Calculated properties

Q: What does r2SCAN molecular dynamics give for the recoil ejection of Al from the surface of bare α-Al2O3(0001) (kick 25° from the outward normal at a random open azimuth to the Al atom, which has 3 Al-O bonds to the surface and is outermost, 1.37 nm² cell at 0 K, one trajectory after a recoil of 18.42 eV)?
A: The force on Al at 5.58 fs (positive back toward the surface) is 4.34 eV/Å, the force on Al at 10.81 fs (positive back toward the surface) is 5.80 eV/Å, the force on Al at 16.75 fs (positive back toward the surface) is 6.84 eV/Å, the force on Al at 23.59 fs (positive back toward the surface) is 2.99 eV/Å, the force on Al at 31.2 fs (positive back toward the surface) is 2.86 eV/Å and the force on Al at 41.18 fs (positive back toward the surface) is 2.10 eV/Å.

Task: estimate the r2SCAN molecular dynamics result for the recoil ejection of Al from the surface of clean (110) surface of NiAl (kick along the outward normal to the Al atom, which has 6 Al-Ni and 4 Al-Al bonds to the surface and is outermost, 0.92 nm² cell at 0 K, one trajectory after a recoil of 6.623 eV).
Answer: force on Al at 7.91 fs (positive back toward the surface) 1.41 eV/Å, force on Al at 16.28 fs (positive back toward the surface) 2.05 eV/Å, force on Al at 23.92 fs (positive back toward the surface) 2.13 eV/Å, force on Al at 34.25 fs (positive back toward the surface) 1.69 eV/Å, force on Al at 46.12 fs (positive back toward the surface) 1.29 eV/Å and force on Al at 57.36 fs (positive back toward the surface) 1.12 eV/Å

Task: estimate the r2SCAN molecular dynamics result for the recoil ejection of Al from the surface of bare Al(111) (kick 50° from the outward normal at a random open azimuth to the Al atom, which has 9 Al-Al bonds to the surface and is outermost, 0.83 nm² cell at 0 K, one trajectory after a recoil of 6.658 eV).
Answer: force on Al at 81.51 fs (positive back toward the surface) 1.04 eV/Å, force on Al at 98.33 fs (positive back toward the surface) 0.85 eV/Å, force on Al at 119.93 fs (positive back toward the surface) 0.43 eV/Å and force on Al at 143.37 fs (positive back toward the surface) 0.24 eV/Å